First-principles data

Crystal; System; Functional; H-Si distance at the transition state (a bond that the reaction forms) [Å]; S-Si distance at the transition state (a bond that the reaction forms) [Å]; S-H distance at the transition state (a bond that the reaction breaks) [Å]; Si-Si distance at the transition state (a bond that the reaction breaks) [Å]; Lower bound on the transition state's imaginary frequency [cm-1]
Si(100)-(2×1):Cl with one Cl per dimer atom; "reaction BuSH → SBu* + H* (by S-H scission, opening one of the surface's Si-Si bonds; BuSH = butanethiol), A = 1.18 nm² per cell"; r²SCAN+rVV10; 1.89; 2.27; 1.49; 3.08; 710